Calculations on an O vacancy with added NH near the interface of SiO2 on the polar faces of 4H-SiC (0.7 Å into the amorphous SiO2 from interface 2, the C face, (000-1), of 4H-SiC against SiO2) with r²SCAN (remark: one site in one model; its rebonding leaves an atom further out short of a bond; not checked against measurements) yield a binding energy with respect to a gas-phase NH radical, positive when bound, with charge q = -1 before and after of 4.63 eV.
Calculations on a regular Ge-Ge bond with added NH near the interface of nitrided GeO2 on Ge(001) (1.1 Å into the Ge from interface 2) with r²SCAN (remark: one site in one model; a lower structure may be missing; the defect moves or rebonds away from this site; not checked against measurements) yield a binding energy with respect to a gas-phase NH radical, positive when bound, with charge q = 0 before and after of 3.59 eV, an energy released on binding a free NH radical, E_F at the VBM of Ge of 3.59 eV, an E_b relative to an isolated NH radical (positive if bound), E_F at midgap of Ge of 3.59 eV and an E_b (>0 bound, free NH radical reference) with E_F at the CBM of Ge of 3.59 eV.